Task: estimate the r²SCAN result for TlNbO3 (thallium niobate) in R3m.
Answer: E_form -2.3 eV/atom

Task: estimate the r²SCAN result for titanium aluminum bismuth oxide (Ti7AlBi2O2) in I4/mmm.
Answer: E_form -1.1 eV/atom

Q: What does r²SCAN give for SrMg2Ni9 intermetallic in P4/mbm?
A: The E_form is -0.1 eV/atom.

Q: What does r²SCAN give for HfFe6Si4P2 in Immm?
A: The E_form is -0.3 eV/atom.